Simulation summary

Calculations on adsorbed SiHCl2 on the mixed Ru/Si-terminated (110) surface of CsCl-type RuSi with a precoverage of 12.3 O atoms per nm² (A = 0.97 nm²) with r2SCAN+rVV10//rev-vdW-DF2 (remark: the same calculation in rev-vdW-DF2 missed its lab check on clean surfaces; the surface itself rearranges; the layer rearranges into a lower form than its reference; the search may have missed a lower arrangement of the layer; may include a further rebuilding of the surface) yield a formation energy (gas-phase references: HCl, SiH4, H2) of -1.73 eV and a change in adsorption energy relative to the clean surface (positive = weaker binding) of 1.55 eV.
Calculations on V_O near the orthorhombic HfO2(100)/amorphous SiO2 interface (1.8 Å into the orthorhombic HfO2 from interface 1, at a site bonded to 3 Hf, Fermi level at the VBM of orthorhombic HfO2, against O2 molecules) with HISS (remark: one site in one model; the defect moves or rebonds away from this site; not checked against measurements) yield an E_f (q = +2) of -4.53 eV.
With rev-vdW-DF2, we obtain for CCCHC(O)CO adsorbed on Rh(100) (remark: this method missed its lab check) a formation energy (gas-phase references: CH4, H2O, H2) of 6.40 eV.
Calculations on NH2 adsorbed on Al-terminated NiAl(100) with rev-vdW-DF2 (remark: this method missed its lab check) yield a formation energy relative to NH3(g) and H2(g) of -1.77 eV.
With r²SCAN, we obtain for O interstitial defect in amorphous InGaZnO4, cooling rate = 270 K/ps (at a site where it rests at charge 0 as a peroxide ion, with O bonded to Zn at 2.01 Å, Zn at 2.05 Å, In at 2.34 Å, and O bonded to Zn at 2.06 Å, Ga at 2.14 Å, Fermi level at the conduction band minimum, against ½O2) (remark: a learned potential made the glass; not checked against measurements, and a related check on crystals missed; a single hole may be bound too weakly; one site in one model; a lower form of another sort isn't counted) an E_f (q = -1) of 0.28 eV.
With r2SCAN+rVV10//rev-vdW-DF2, we obtain for CH2 on I-precovered Mo(110) (6.2 I/nm²) (A = 1.12 nm²) (remark: the same calculation in rev-vdW-DF2 missed its lab check on clean surfaces) a formation energy relative to CH4(g) and H2(g) of 0.62 eV and a change in adsorption energy relative to the clean surface (positive = weaker binding) of 0.43 eV.
With optB88-vdW//rev-vdW-DF2, we obtain for cyclo[C(CH2CH3)CH2CH2CHCH] adsorbed on Ir(100) (remark: the same calculation in rev-vdW-DF2 missed its lab check) a formation energy relative to CH4(g) and H2(g) of 4.26 eV.
With HISS, we obtain for N_O defect near the interface between amorphous SiO2 and the amorphous InGaZnO4 beneath it (2.5 Å into the amorphous InGaZnO4 from interface 1, at a site bonded to 1 Ga + 1 In + 1 Zn, Fermi level at the VBM of amorphous InGaZnO4, against N2 molecules and O2 molecules) (remark: one site in one model; includes a wider rearrangement of the stack; not converged with the cell's size; an unsure charge correction; its depth differs with its charge; not checked against measurements) an E_f (q = +5) of -6.39 eV.
With optB88-vdW//rev-vdW-DF2, we obtain for HfHCpCl adsorbed on Hf/N-terminated HfN(100) (remark: the same calculation in rev-vdW-DF2 missed its lab check) a formation energy ΔEf with respect to solid hafnium and gaseous CH4, HCl and H2 of 0.71 eV.
With HSE06, we obtain for C_i near the a-Al2O3/a-InGaZn4O7 interface (0.1 Å into the amorphous Al2O3 from interface 2, bonded to 2 O + 1 Zn at charge +3, bonded to 1 Ga + 1 O + 1 Zn at charge 0, Fermi level at the VBM of amorphous InGaZn4O7, against graphite) (remark: one site in one model; includes a wider rearrangement of the stack; not checked against measurements) an E_f (q = +1) of 1.44 eV and an E_f (q = 0) of 4.26 eV.
Calculations on Rh(C2H4) on the Al/Rh-terminated (110) surface of RhAl at an initial AlCl coverage of 5.9 nm⁻² (A = 1.01 nm²) with r2SCAN+rVV10//rev-vdW-DF2 (remark: the same calculation in rev-vdW-DF2 missed its lab check on clean surfaces; an adsorbed state may be short-lived) yield a formation energy w.r.t. Rh(s) + CH4(g) + H2(g) of 0.31 eV and a change in adsorption energy relative to the clean surface (positive = weaker binding) of -1.80 eV.
Calculations on a neutral Ir vacancy in IrAl (Pm-3m) with optB86b-vdW on r2SCAN geometries (remark: not checked against measurements) yield an E_form vs. elemental bulk Ir of 0.57 eV.
With HISS, we obtain for Zn_Al defect near the interface between amorphous Al2O3 and the amorphous InGaZnO4 beneath it (2.0 Å into the amorphous Al2O3 from interface 2, at a site bonded to 4 O, Fermi level at the VBM of amorphous InGaZnO4, against hcp Zn and fcc Al) (remark: one site in one model; not converged with the cell's size; a hybrid's energy for a metal is a doubtful reference; not checked against measurements) an E_f (q = +1) of 4.98 eV.
With r2SCAN+rVV10//rev-vdW-DF2, we obtain for Ru(PF3)4 on I-precovered Ru(0001) (2.5 I/nm²) (A = 1.59 nm²) (remark: the same calculation in rev-vdW-DF2 missed its lab check on clean surfaces; an adsorbed state may be short-lived; the layer has a lower arrangement that the search missed; the search may have missed a lower arrangement of the layer) a formation energy ΔEf with respect to solid ruthenium and gaseous HF, PH3 and H2 of -11.27 eV.
Calculations on an O-vacancy defect close to the HfO2-on-GaAs(001) interface (GaAs termination: Ga) (5.7 Å into the amorphous HfO2 from interface 2, the lower cation-terminated (001) face of GaAs against HfO2, at a site bonded to 3 Hf, Fermi level at the VBM of GaAs, against O2 molecules) with r²SCAN (remark: one site in one model; not checked against measurements) yield an E_f (q = 0) of 6.86 eV.
With rev-vdW-DF2, we obtain for atomic Mo adsorbed on Si-terminated Mo3Si(110) precovered with 11.8 Si per nm² (1.35 nm² cell) (remark: this method missed its lab check on clean surfaces; the surface itself rearranges) a formation energy relative to the Mo bulk phase of 0.24 eV and a change in adsorption energy relative to the clean surface (positive = weaker binding) of -0.95 eV.
With r2SCAN+rVV10//rev-vdW-DF2, we obtain for Sc(MeCp) adsorbed on Sc/Si-terminated ScSi(010) (axes c < a < b) (remark: the same calculation in rev-vdW-DF2 missed its lab check) a formation energy w.r.t. Sc(s) + CH4(g) + H2(g) of 5.61 eV.
Calculations on Mo(cyclo[CCHCHCHCH]) adsorbed on Mo/Si-terminated tetragonal MoSi2(110) with RPBE//rev-vdW-DF2 (remark: the same calculation in rev-vdW-DF2 missed its lab check) yield a formation energy w.r.t. Mo(s) + CH4(g) + H2(g) of 6.89 eV.
With HISS, we obtain for O_i near the a-HfO2/a-InGa3Zn2O8 interface (d = 3.4 Å into a-HfO2 (interface 2), coordination 2 Hf + 1 O for charge +2 and 3 Hf for charge -2, Fermi level at the a-InGa3Zn2O8 valence-band maximum, μ from O2 molecules) (remark: one site in one model; includes a wider rearrangement of the stack; not converged with the cell's size; not checked against measurements) an E_f (q = +1) of -1.29 eV.
Calculations on interstitial O near the interface of amorphous HfO2 on monolayer WSe2 (0.1 Å into the monolayer WSe2 from interface 1, bonded to 1 Hf + 1 Se at charge 0, bonded to 3 Hf at charge -2, Fermi level at the VBM of monolayer WSe2, against O2 molecules) with HSE06+D3(BJ) (remark: one site in one model; the defect moves or rebonds away from this site; not converged with the cell's size; its depth differs with its charge; not checked against measurements) yield an E_f (q = -2) of -1.01 eV.
Calculations on Zr(C2H5)Cp2Cl adsorbed on Al-terminated D023-ZrAl3(110) with r2SCAN+rVV10//rev-vdW-DF2 (remark: the same calculation in rev-vdW-DF2 missed its lab check) yield a formation energy ΔEf with respect to solid zirconium and gaseous CH4, HCl and H2 of 9.70 eV.
Calculations on an O vacancy near the interface of Al2SiO5 on GaN(0001) (4.0 Å into the amorphous Al2SiO5 from interface 1, the Ga face, (0001), of GaN against Al2SiO5, at a site bonded to 2 Al + 1 Si, Fermi level at the VBM of GaN, against O2 molecules) with HISS (remark: one site in one model; a nearby site is lower; a lower state of another sort isn't counted; not checked against measurements) yield an E_f (q = 0) of 6.44 eV.
With r2SCAN+rVV10//rev-vdW-DF2, we obtain for SiF2CH3 adsorbed on the Co/Si-terminated CoSi2(110) surface (remark: the same calculation in rev-vdW-DF2 missed its lab check) a formation energy with CH4(g), SiH4(g), HF(g) and H2(g) as reference species of -3.42 eV.
Calculations on Al(acac) adsorbed on Al/Cu-terminated η2-CuAl(001) (axes b < c < a) (acac: acetylacetonate) with optB88-vdW//rev-vdW-DF2 (remark: the same calculation in rev-vdW-DF2 missed its lab check) yield a formation energy ΔEf with respect to solid aluminum and gaseous CH4, H2O and H2 of 2.12 eV.
With r2SCAN+rVV10//rev-vdW-DF2, we obtain for CH2C(CH2)NCH on the Ni/Si-terminated NiSi(010) surface (b < a < c setting) (remark: the same calculation in rev-vdW-DF2 missed its lab check) a formation energy (gas-phase references: CH4, NH3, H2) of 3.95 eV.
With r2SCAN+rVV10//rev-vdW-DF2, we obtain for CH3C(C)NH/Pt(111) (remark: the same calculation in rev-vdW-DF2 missed its lab check) a formation energy (gas-phase references: CH4, NH3, H2) of 3.14 eV.
With HSE06, we obtain for one H atom captured by and sitting in an O vacancy of amorphous SnO2 (mean over 7 sites with 3 Sn around the site, Fermi level at the conduction band minimum, against ½O2 and ½H2) (remark: a learned potential made the glass; not checked against measurements) an E_f (q = +1) of 2.69 eV.
Calculations on Al(C2H5)2Cp adsorbed on Al/Ru-terminated RuAl(110) with RPBE//rev-vdW-DF2 (remark: the same calculation in rev-vdW-DF2 missed its lab check; an adsorbate's ring lies on the surface, and has nearly left its metal) yield a formation energy (against Al(C2H5)2Cp(g)) of -0.87 eV and a formation energy w.r.t. Al(s) + CH4(g) + H2(g) of 8.87 eV.
With RPBE//rev-vdW-DF2, we obtain for Al(CH3CH(CH2)CH3)3Cl adsorbed on Al/Cu-terminated θ-CuAl2(101) (remark: the same calculation in rev-vdW-DF2 missed its lab check) a formation energy ΔEf with respect to solid aluminum and gaseous CH4, HCl and H2 of 8.89 eV.
Calculations on H interstitial near the Si(001) interface with HfSiO4 (0.1 Å into the amorphous HfSiO4 from interface 2, the lower (001) face of Si against HfSiO4, bonded to 2 Si at charge +1, bonded to 1 Si at charge -1, Fermi level at the VBM of Si, against H2 molecules) with HSE06 (remark: one site in one model; not checked against measurements) yield an E_f (q = +1) of 0.22 eV, an E_f (q = 0) of 1.00 eV and an E_f (q = -1) of 1.69 eV.
With r²SCAN, we obtain for a-In-Ga-O (In:Ga = 1:2) containing an Cl_i defect (site average, EF at the conduction-band edge, referenced to ½Cl2) (remark: a learned potential made the glass; not checked against measurements) an E_f (q = -1) of -0.70 eV.
With HSE06, we obtain for Ti on Si's site near the interface of SiO2 on the polar faces of 4H-SiC (1.3 Å into the 4H-SiC from interface 2, the C face, (000-1), of 4H-SiC against SiO2, at a site bonded to 4 C, Fermi level at the VBM of 4H-SiC, against hcp Ti and Si) (remark: one site in one model; a hybrid's energy for a metal is a doubtful reference; not checked against measurements) an E_f (q = +1) of 1.00 eV, an E_f (q = 0) of 1.16 eV and an E_f (q = -1) of 4.18 eV.